compound; symmetry; case; theory; (001) out-of-plane strain [%]
Cs2SeI4; I4/mmm; -1.2% biaxial strain in the (001) plane; r²SCAN; 0.979